Computed values

Measurements on CaCO3 (calcite, R-3c) find a density of 2.721 g/cm³ (298 K). At the HSE06 hybrid DFT level, calcium carbonate (P2_12_12_1) shows a calculated smallest direct band-gap energy Eg,dir of 7.09 eV, a D_calc of 2.67 g/cm^3 and an E_hull (compound itself excluded from the hull) of 12 meV per atom. At the r²SCAN+rVV10 level, Cs1 Fe1 Mn1 Te3 (Imm2) shows a calculated smallest direct band-gap energy Eg,dir of 0.78 eV. According to HSE06 hybrid DFT, O6 Sb1 Ti2 Tl1 (R3) has a calculated smallest direct band-gap energy Eg,dir of 3.27 eV. According to HSE06 hybrid DFT, Au3SeCl (R3m) has a calculated smallest direct band-gap energy Eg,dir of 2.77 eV. According to r²SCAN+U, Fe1 Li2 O3 (Cc) has a calculated smallest direct band-gap energy Eg,dir of 0.84 eV. At the HSE06 hybrid DFT level, Bi1 O5 Rb5 (P1) shows a calculated smallest direct band-gap energy Eg,dir of 2.68 eV. According to r²SCAN+rVV10, yttrium monobromide (P4/nmm) has a calculated smallest direct band-gap energy Eg,dir of 0.56 eV. At the HSE06 hybrid DFT level, BiBr (C2/m) shows a calculated smallest direct band-gap energy Eg,dir of 1.27 eV. When KBF4 (Pnma) is measured, the density is 2.5 g/cm³ (printed as relative density). According to r²SCAN0, potassium fluoroborate (I4_1/a) has a calculated smallest direct band-gap energy Eg,dir of 11.79 eV and a D_calc of 2.63 g/cm^3. According to DFT (PBE), Cs2 Fe2 O7 W1 (C2) has a calculated smallest direct band-gap energy Eg,dir of 1.59 eV. According to r²SCAN0, ReO3-type CaHfF6 has a calculated smallest direct band-gap energy Eg,dir of 10.82 eV, a D_calc of 3.62 g/cm^3 and an E_hull (compound itself excluded from the hull) of 26 meV per atom. According to HSE06 hybrid DFT, 2H-barium manganite (P6_3/mmc) has a calculated smallest direct band-gap energy Eg,dir of 3.92 eV.